B3LYP-D4/C-PCM with no outer waters run on aqueous C4H8NO4⁺, singlet, protonated at amine N and carboxyl O ×2; ligand, in any protonation state: L-aspartate finished: highest harmonic wavenumber = 3687 cm-1